DFT results

## tetragonal HfGeO4 (P-4m2)
MS2 results
calculated band-gap energy: 1.42 eV